DFT results

decomposition step of surface-bound cyclic C(CH2CH3)CH(O)CHCHCHCH to cyclic C(CH2CH2)CH(O)CHCHCHCH plus adsorbed H on Ru(10-15) / RPBE//rev-vdW-DF2 (remark: not checked against measurements) / reaction energy E_rxn, non-interacting separate adsorbates: -0.24 eV
bond-breaking step SiH4* → SiH3* + H* on fluorine-precovered molybdenum (110), 7.1 F nm⁻², 1.12 nm² of surface per periodic cell / optB88-vdW//rev-vdW-DF2 (remark: not checked against measurements; the layer rearranges into a higher form than its reference, and a lower one may exist; an adsorbed state may be short-lived; it may split as it lands) / reaction energy E_rxn, non-interacting separate adsorbates: -0.21 eV